HSE06 predicts that Ca2CrSiO7·3H2O (space group R3, No. 146) has a calculated smallest direct gap of 3.48 eV.

r2SCAN+U gives NiSc2O4 (space group P-1) a calculated smallest direct gap of 3.79 eV.

HSE06 predicts that NbHf2O6 (space group P2_1/c, No. 14) has a calculated smallest direct gap of 1.71 eV and a crystal density of 8.69 g/cc.

HSE06 predicts that CaMgMnN2 (space group P3m1) has a calculated smallest direct gap of 2.47 eV.

HSE06 gives YZnON (space group P3m1) a calculated smallest direct gap of 3.44 eV and a calculated energy gap including spin-orbit interaction of 3.43 eV.

r2SCANh predicts that Ti2ON2 (space group C2/m) has a calculated smallest direct gap of 1.67 eV, a crystal density of 4.29 g/cc and an E_compound − E_competing phases of 69 meV/atom.

HSE06 predicts that orthorhombic niobium oxyphosphate (space group Pnma, No. 62) has a calculated smallest direct gap of 3.76 eV.

HSE06 predicts that NaLiS (space group P4/nmm) has a calculated smallest direct gap of 4.28 eV.

Experiment gives BaO (NaCl type, Fm-3m) a smallest direct gap of 3.98 eV (single crystal, 2 K, direct gap at X point). r2SCAN gives barium oxide (BaO) (space group Amm2, No. 38) a calculated smallest direct gap of 1.44 eV.

HSE06 gives BaYO4B (space group Amm2, No. 38) a calculated smallest direct gap of 5.43 eV and a crystal density of 4.92 g/cc.

HSE06 predicts that NH4CrCl3 (space group Cc, No. 9) has a calculated smallest direct gap of 2.43 eV.

When NaSbO3 (R-3) is measured, the band gap is 3.6 eV (ilmenite). r2SCAN gives ilmenite sodium antimonate a calculated smallest direct gap of 3.78 eV.

HSE06 predicts that AlB2P3 (space group Imm2, No. 44) has a calculated smallest direct gap of 1.53 eV.

r2SCANh predicts that Zn2HfGeW2O12 (space group Pnc2, No. 30) has a calculated smallest direct gap of 4.42 eV and a crystal density of 8.04 g/cc.

Measurements on CuGaSe2 (chalcopyrite, I-42d) find a band gap of 1.71 eV. HSE06 predicts that CuAu-ordered copper gallium diselenide has a calculated smallest direct gap of 0.95 eV.

HSE06 predicts that LiCd2GaTe4 (space group I-42m) has a calculated smallest direct gap of 2.17 eV.

Experimentally, BiO2 (C2/c) has an optical gap of 2.0 eV (monoclinic, powder, UV-Vis diffuse reflectance). r2SCAN predicts that bismuth dioxide (BiO2) (space group C2/c, No. 15) has a calculated smallest direct gap of 1.73 eV.

HSE06 predicts that CuLi5O3 (space group P3m1, No. 156) has a calculated smallest direct gap of 2.90 eV.

r2SCANh gives Ti2AgLiN2S2 (space group Pmm2, No. 25) a calculated smallest direct gap of 1.29 eV, a calculated energy gap including spin-orbit interaction of 0.67 eV, a crystal density of 4.47 g/cc and an E_compound − E_competing phases of 6 meV/atom.

HSE06 gives BaCaB4C4 (space group P4/nbm) a calculated smallest direct gap of 1.17 eV.

HSE06 predicts that FeNb5O14 (space group C2/m) has a calculated smallest direct gap of 3.39 eV.

r2SCAN predicts that MoVCoN4 (space group P4_122, No. 91) has a calculated smallest direct gap of 0.12 eV.

HSE06 predicts that CrAlO2 (space group R-3m, No. 166) has a calculated smallest direct gap of 0.56 eV, a crystal density of 4.41 g/cc and an E_compound − E_competing phases of 92 meV/atom.

r2SCAN predicts that Na2CoSn5 (space group I-42d) has a calculated smallest direct gap of 0.26 eV and a calculated energy gap including spin-orbit interaction of 0.08 eV.

In experiments on TlGaSe2 (monoclinic, C2/c), the band gap is 1.95 eV (indirect). HSE06 predicts that thallium gallium diselenide (TlGaSe2) (space group I-4m2, No. 119) has a calculated smallest direct gap of 1.74 eV and a calculated energy gap including spin-orbit interaction of 1.03 eV.

r2SCAN gives SrZnAl2S5 (space group P212121) a calculated smallest direct gap of 3.36 eV.

r2SCAN+U+rVV10 predicts that SnCo2O5 (space group P2_1/c, No. 14) (non-spin-polarized) has a calculated smallest direct gap of 2.11 eV.

r2SCAN+U gives NiLu2O5 (space group C2/m, No. 12) a calculated smallest direct gap of 1.41 eV.

r2SCAN+U gives CuAlO5As (space group Pnma, No. 62) a calculated smallest direct gap of 2.27 eV and a calculated energy gap including spin-orbit interaction of 2.26 eV.

r2SCAN predicts that Ru2ZrO6 (space group P-31m, No. 162) has a calculated smallest direct gap of 0.11 eV.

r2SCANh gives MnAg2CO2F5 (space group P-1, No. 2) a calculated smallest direct gap of 3.10 eV and a crystal density of 4.37 g/cc.

r2SCAN gives VTiAgO5 (space group P2_1/m, No. 11) a calculated smallest direct gap of 1.83 eV.